CaCdO6WZn (space group R3) / HSE06 (remark: doubtful: two programs disagree under PBEsol) / absorption edge at α = 10 μm⁻¹ 4.655 eV
Ag2CdS2Se2Si (space group C2), +1.6% (001) biaxial strain, out-of-plane dimension fixed / r2SCAN / absorption edge at α = 10 μm⁻¹ 2.701 eV / reflectance at 589 nm 22.67 % / refractive index n (λ = 589 nm) 2.802 / extinction coefficient κ (λ = 589 nm) 0.193 / refractive index n (λ = 193 nm) 2.169 / extinction coefficient κ (λ = 193 nm) 1.484
BiCl6InRb2 (space group Fm-3m) / MGGAC / absorption edge at α = 10 μm⁻¹ 2.455 eV / reflectance at 589 nm 15.92 % / refractive index n (λ = 589 nm) 2.279 / extinction coefficient κ (λ = 589 nm) 0.301 / refractive index n (λ = 193 nm) 1.626 / extinction coefficient κ (λ = 193 nm) 0.792
PbTiAs2O8 (space group P-3), on the lattice of BaTiAs2O8 / PBEsol / absorption edge at α = 10 μm⁻¹ 3.129 eV / reflectance at 589 nm 16.76 % / refractive index n (λ = 589 nm) 2.386 / extinction coefficient κ (λ = 589 nm) 0.000 / refractive index n (λ = 193 nm) 1.664 / extinction coefficient κ (λ = 193 nm) 1.368
KCO2H (space group Cmcm), -2% isotropic strain within the (100) plane / r2SCAN / absorption edge at α = 10 μm⁻¹ 6.052 eV / reflectance at 589 nm 4.926 % / refractive index n (λ = 589 nm) 1.571 / extinction coefficient κ (λ = 589 nm) 0.000 / refractive index n (λ = 193 nm) 2.036 / extinction coefficient κ (λ = 193 nm) 0.705
O2SSeTe2 (space group Pm), +2% (001) biaxial strain, out-of-plane dimension fixed / CAM-B3LYP / absorption edge at α = 10 μm⁻¹ 5.454 eV / reflectance at 589 nm 18.24 % / refractive index n (λ = 589 nm) 2.491 / extinction coefficient κ (λ = 589 nm) 0.000 / refractive index n (λ = 193 nm) 4.228 / extinction coefficient κ (λ = 193 nm) 1.433
Br3ClCs2Ge (space group Immm) / HSE06 / absorption edge at α = 10 μm⁻¹ 2.325 eV / refractive index n (λ = 589 nm) 2.384 / refractive index n (λ = 193 nm) 1.452 / extinction coefficient κ (λ = 193 nm) 0.674
LiNaRu2S6 (space group C2) / r2SCAN / absorption edge at α = 10 μm⁻¹ 1.241 eV / reflectance at 589 nm 34.24 % / refractive index n (λ = 589 nm) 3.408 / extinction coefficient κ (λ = 589 nm) 1.140 / refractive index n (λ = 193 nm) 1.697 / extinction coefficient κ (λ = 193 nm) 1.319
Li6PO5F (space group F-43m) / PBEsol / absorption edge at α = 10 μm⁻¹ 6.112 eV / reflectance at 589 nm 5.521 % / refractive index n (λ = 589 nm) 1.614 / extinction coefficient κ (λ = 589 nm) 0.000 / refractive index n (λ = 193 nm) 2.079 / extinction coefficient κ (λ = 193 nm) 0.304
CrO6Zn3 (space group R3) / DD-r²SCANH / absorption edge at α = 10 μm⁻¹ 1.765 eV / reflectance at 589 nm 30.79 % / refractive index n (λ = 589 nm) 3.159 / extinction coefficient κ (λ = 589 nm) 0.980 / refractive index n (λ = 193 nm) 1.375 / extinction coefficient κ (λ = 193 nm) 1.509
HgZn5S5Se (space group P3m1), -1.6% uniaxial strain along [0001] / HSE06 / absorption edge at α = 10 μm⁻¹ 4.104 eV / reflectance at 589 nm 17.77 % / refractive index n (λ = 589 nm) 2.458 / extinction coefficient κ (λ = 589 nm) 0.006 / refractive index n (λ = 193 nm) 2.801 / extinction coefficient κ (λ = 193 nm) 1.291
Ca2HgSn (space group Fm-3m) / r2SCAN / absorption edge at α = 10 μm⁻¹ 0.365 eV / reflectance at 589 nm 64.11 % / refractive index n (λ = 589 nm) 1.808 / extinction coefficient κ (λ = 589 nm) 3.502 / refractive index n (λ = 193 nm) 0.692 / extinction coefficient κ (λ = 193 nm) 1.520
ZnTa2O6 (space group P42/mnm), +1.5% biaxial strain in the (100) plane / HSE06 / absorption edge at α = 10 μm⁻¹ 4.937 eV / reflectance at 589 nm 14.31 % / refractive index n (λ = 589 nm) 2.217 / extinction coefficient κ (λ = 589 nm) 0.000 / refractive index n (λ = 193 nm) 2.612 / extinction coefficient κ (λ = 193 nm) 1.397
AgGaOS (space group P1), ordered, space group P1, 55% unlike pairs / TASK (remark: doubtful: a label or description may not fit the structure that was computed) / absorption edge at α = 10 μm⁻¹ 3.735 eV / reflectance at 589 nm 15.34 % / refractive index n (λ = 589 nm) 2.287 / extinction coefficient κ (λ = 589 nm) 0.001 / refractive index n (λ = 193 nm) 2.313 / extinction coefficient κ (λ = 193 nm) 0.981
Ga4Si3GeO14 (space group R-3m) / HSE06 / absorption edge at α = 10 μm⁻¹ 5.771 eV / reflectance at 589 nm 9.349 % / refractive index n (λ = 589 nm) 1.881 / extinction coefficient κ (λ = 589 nm) 0.000 / refractive index n (λ = 193 nm) 2.164 / extinction coefficient κ (λ = 193 nm) 0.242
K6OSe2 (space group P-3m1), strained +1.5% in shear between [1-100] and [0001] / HSE06 / absorption edge at α = 10 μm⁻¹ 3.860 eV / reflectance at 589 nm 10.16 % / refractive index n (λ = 589 nm) 1.936 / extinction coefficient κ (λ = 589 nm) 0.000 / refractive index n (λ = 193 nm) 1.990 / extinction coefficient κ (λ = 193 nm) 1.518
As2CsO8Ta (space group C2/m) / PBEsol / absorption edge at α = 10 μm⁻¹ 4.160 eV / reflectance at 589 nm 10.41 % / refractive index n (λ = 589 nm) 1.953 / extinction coefficient κ (λ = 589 nm) 0.000 / refractive index n (λ = 193 nm) 1.696
In2MgO6Sn (space group P-3m1) / GW (G0W0@HSE06) / absorption edge at α = 10 μm⁻¹ 3.685 eV / reflectance at 589 nm 12.80 % / refractive index n (λ = 589 nm) 2.114 / extinction coefficient κ (λ = 589 nm) 0.009 / refractive index n (λ = 193 nm) 1.954 / extinction coefficient κ (λ = 193 nm) 0.536
Mg2Ga2O5 (space group P63/mmc) / RS-DDH / absorption edge at α = 10 μm⁻¹ 5.671 eV / reflectance at 589 nm 7.276 % / refractive index n (λ = 589 nm) 1.739 / extinction coefficient κ (λ = 589 nm) 0.000 / refractive index n (λ = 193 nm) 1.953 / extinction coefficient κ (λ = 193 nm) 0.234
FH5SnTl2 (space group I4mm) / PBEsol / absorption edge at α = 10 μm⁻¹ 2.858 eV / reflectance at 589 nm 23.62 % / refractive index n (λ = 589 nm) 2.873 / extinction coefficient κ (λ = 589 nm) 0.214 / refractive index n (λ = 193 nm) 1.322 / extinction coefficient κ (λ = 193 nm) 2.102
AgCuZnSiSe4 (space group I-4) / PBEsol+D3(BJ) / absorption edge at α = 10 μm⁻¹ 1.738 eV / reflectance at 589 nm 28.49 % / refractive index n (λ = 589 nm) 3.159 / extinction coefficient κ (λ = 589 nm) 0.609 / refractive index n (λ = 193 nm) 1.992 / extinction coefficient κ (λ = 193 nm) 2.075
AsBrPbSr (space group R3m), at the lattice parameters of PbSrPBr / rev-vdW-DF2 / absorption edge at α = 10 μm⁻¹ 2.033 eV / reflectance at 589 nm 34.15 % / refractive index n (λ = 589 nm) 3.723 / extinction coefficient κ (λ = 589 nm) 0.556 / refractive index n (λ = 193 nm) 0.993 / extinction coefficient κ (λ = 193 nm) 1.522
AgAu2Bi2FrK2 (space group C2/m) / TASK / absorption edge at α = 10 μm⁻¹ 2.252 eV / reflectance at 589 nm 31.67 % / refractive index n (λ = 589 nm) 3.564 / extinction coefficient κ (λ = 589 nm) 0.182 / refractive index n (λ = 193 nm) 1.206 / extinction coefficient κ (λ = 193 nm) 1.189
CdLi2Se4Si (space group Pmn2_1) / r2SCAN / absorption edge at α = 10 μm⁻¹ 3.466 eV / reflectance at 589 nm 18.19 % / refractive index n (λ = 589 nm) 2.487 / extinction coefficient κ (λ = 589 nm) 0.000 / refractive index n (λ = 193 nm) 2.502 / extinction coefficient κ (λ = 193 nm) 1.439